{"compound": "silanol-terminated SiO2(101) in the α-cristobalite structure, α_OH = 4.9 OH/nm² (single silanols only)", "system": "reaction O-Zr(NMe2)3* + H → O-Zr(NMe2)2* + HNMe2 (ligand's removal by a hydrogen atom; following O-H* + Zr(NMe2)4 → O-Zr(NMe2)3* + HNMe2; the grafted Zr is bonded to one O and one OH of the surface), 1.63 nm² surface cell", "method": "HSE06-D3(BJ)//r2SCAN+rVV10", "remark": "not checked against measurements; an electron probably moves on adsorption; the surface has already gained unpaired spins", "energy of adsorption before reaction, with negative values for bound states [eV]": -0.50}
{"compound": "bare Si(001)-(2×1) surface, biaxial strain +1.5%", "system": "reaction PH3(g) → PH2* + H* (dissociative adsorption) at the two atoms of one dimer (bare Si and bare Si), 2.44 nm² surface cell", "method": "rev-vdW-DF2//r2SCAN+rVV10", "remark": "not checked against measurements", "energy of adsorption before reaction, with negative values for bound states [eV]": -1.14, "reaction energy with the separated reactants as the zero of energy, to the product [eV]": -2.18}